Simulation summary

| crystal | system | method | remark | result |
|---|---|---|---|---|
| a shorted capacitor of wurtzite Al0.67Sc0.33N (0001) between Al(111) electrodes | 8 cation planes thick, ordered alloy with zigzag chains of the rarer cation, fcc Al strained to fit the film, abrupt single-domain model, with 1/3 O added for each outermost cation at its top interface, polarized toward the top interface, at the interface that the polarization points away from | r2SCAN+rVV10 | not checked against measurements; an electrode reconstructed | areal density of contacts from the film's N to the electrode's Al 10.9 per nm²; shortest length of contacts from the film's N to the electrode's Al 1.92 Å; mean length of contacts from the film's N to the electrode's Al 1.95 Å; areal density of contacts from the film's Sc to the electrode's Al 14.5 per nm²; shortest length of contacts from the film's Sc to the electrode's Al 2.96 Å; mean length of contacts from the film's Sc to the electrode's Al 3.23 Å |
| wurtzite-type AlN(0001) layer contacted on both sides by grounded NiAl(110) electrodes | 8 cation planes thick, CsCl-type NiAl strained to fit the film, abrupt single-domain model, at the interface that the polarization points away from | r2SCAN+rVV10 | not checked against measurements; the electrode is strained by up to 6.0% | areal density of contacts from the film's N to the electrode's Al 9.6 per nm²; shortest length of contacts from the film's N to the electrode's Al 1.95 Å; mean length of contacts from the film's N to the electrode's Al 2.01 Å; areal density of contacts from the film's N to the electrode's Ni 2.4 per nm²; shortest length of contacts from the film's N to the electrode's Ni 2.20 Å; mean length of contacts from the film's N to the electrode's Ni 2.20 Å |